Simulation summary

BaRh2Zn3 (space group P6/mmm) / GGA-PBEsol / stiffness matrix element C33: 184.8 GPa / stiffness matrix element C44: 58.67 GPa / Voigt-Reuss-Hill Poisson ratio ν_VRH: 0.328 / longitudinal acoustic velocity (polycrystalline average): 4.231 km s⁻¹ / polycrystalline shear wave velocity: 2.139 km s⁻¹ / ΘD (elastic): 270.8 K
MgZn2S3 (space group I-4m2), at 1 GPa / SCAN / computed direct band gap: 3.069 eV
Ta₃Mo (space group Cmcm) / r2SCAN meta-GGA / average DOS within approximately ±0.2 eV of the Fermi level: 0.970 states/eV per atom
K₂MgZnSTe₂ (space group Cm) / DFT-LDA / formation energy from the elements: -0.99 eV/atom
ScRh₂Ni (space group P4/mmm) / GGA-PBEsol / bulk modulus K: 196 GPa
NbTi₅C₆ (space group P-3m1) / PET-OMAD-S (machine-learned potential) (remark: without LO-TO splitting) / top zone-centre optical mode: 713 cm-1
perovskite-type SmRh₃B / GGA-PBEsol / average DOS within approximately ±0.4 eV of the Fermi level: 1.932 states/eV per atom / DOS spin polarization near EF: 72.91 % / maximum atom-resolved spin moment: 5.161 μB
SrHfO3 (space group Cmcm), +3% biaxial strain in the (010) plane, other dimensions held / r2SCAN meta-GGA (remark: without LO-TO splitting) / top zone-centre optical mode: 774 cm-1
Ti2Al (space group Immm) / DFT-LDA (remark: doubtful: it includes the strain energy of another functional's geometry) / formation energy from the elements: -0.30 eV/atom
TiCo₂Ge (space group Fm-3m) / r2SCAN meta-GGA / average DOS within approximately ±0.2 eV of the Fermi level: 0.206 states/eV per atom / average Fermi velocity: 4.332 10⁵ m/s / DOS spin polarization near EF: 99.92 % / maximum atom-resolved spin moment: 1.187 μB
YPt₃P (space group P4mm), biaxially strained by -2% in the (001) plane / HSEsol (remark: without LO-TO splitting) / top zone-centre optical mode: 473 cm-1
SnMg₃SeTe₃ (space group Pmm2) / GGA-PBEsol / formation energy from the elements: -0.65 eV/atom
SrGeAs₂O₈ (space group C2/m) / r²SCAN+D3(BJ)-ATM (remark: doubtful: it includes the strain energy of another functional's geometry) / formation energy from the elements: -1.91 eV/atom
BaSrAuAg (space group F-43m) / HSE06 hybrid DFT / volume: 31.6 Å³/atom
TiGeO₄ (space group P2/c) / HSE06 hybrid DFT / computed band-gap energy: 3.95 eV
GaAl3As2Sb2 (space group P-4m2) / GGA-PBEsol / lowest zone-center optical phonon frequency (negative if imaginary): 48.80 cm-1
Lu₄CS₂ (space group Cmmm) / optB88-vdW / volume: 20.6 Å³/atom
TiSnS₂Se₂ (space group P1) / vdW-DF-cx / computed band-gap energy: 0.00 eV
Ni₂PdIn (space group P4/mmm) / HSE06 hybrid DFT (remark: doubtful: it relaxed to a cell whose proportions differ from the given one's by over 8%) / formation energy from the elements: -0.35 eV/atom
AgCo₄Sn (space group F-43m) / r2SCAN meta-GGA (remark: doubtful; without LO-TO splitting) / top zone-centre optical mode: 324 cm-1
SrTaN₂ (space group R-3m) / r²SCAN+D3(BJ) / average DOS within approximately ±0.2 eV of the Fermi level: 0.334 states/eV per atom / average Fermi velocity: 5.831 10⁵ m/s
Ti3AlB4 (space group Pmmm) / PET-OMAD-S (machine-learned potential) / volume: 10.1 Å³/atom
magnesium aluminium oxide spinel, uniaxial strain ∥ [111]: -1.5% / HSE06+BSE / BSE refractive index at 589 nm: 1.773; vs lab value: unstrained MgAl2O4 (spinel, Fd-3m): refractive index 1.72 (visible light)
PbLa₂SnO₆ (space group R3) / GGA-PBEsol / crystal density: 7.247 g/cm3 / mean nearest-neighbor separation: 2.183 Å / a: 5.992 Å / c: 15.47 Å / ⟨d⟩ from the La site to its 6 NNs: 2.444 Å